[r2SCAN+U] F₅MoNTl₃ [P1] (remark: the magnetic order is undecided): net spin moment = 0.1 μ_B/atom
[DFT (r2SCAN)] Cu₃O₄Ta [Cmmm]: net spin moment = 0.0 μ_B/atom
[DFT (r2SCAN)] IrLa₂O₆Rh [C2/m]: net spin moment = 0.0 μ_B/atom
[DFT (r2SCAN)] GaPr₆Y [P4/mmm] (remark: 4f moments left out): net spin moment = 0.0 μ_B/atom
[r2SCAN+U] AsCu₃O₃ [R3c]: net spin moment = 0.0 μ_B/atom
[r2SCAN+U] Ca2CuOsO6 [P-1] (remark: the magnetic order is undecided): net spin moment = 0.1 μ_B/atom
[DFT (r2SCAN)] BaCaO₁₂Sn₂Te₂ [P312]: net spin moment = 0.0 μ_B/atom
[r2SCAN+U] FeO₆V₂ [C2/c]: net spin moment = 0.0 μ_B/atom
[DFT (r2SCAN)] SiZn₄ [I4/m]: net spin moment = 0.0 μ_B/atom
[hybrid DFT (HSE06)] C₁₀MgSi₁₀ [P3m1]: net spin moment = 0.0 μ_B/atom
[revTPSS] NbV₂ [Fd3̄m]: net spin moment = 0.0 μ_B/atom
[r2SCANh] O₆PoTi₂ [Pbcn]: net spin moment = 0.0 μ_B/atom
[DFT (r2SCAN)] BiPa [R3̄m]: net spin moment = 0.0 μ_B/atom
[DFT (r2SCAN)] Al2Zr5N8 [P-3m1]: net spin moment = 0.0 μ_B/atom
[DFT (r2SCAN)] Ir₂PrSi₂ [I4/mmm] (remark: 4f moments left out): net spin moment = 0.0 μ_B/atom
[r2SCAN+U] Cr9O14 [R32]: net spin moment = 0.0 μ_B/atom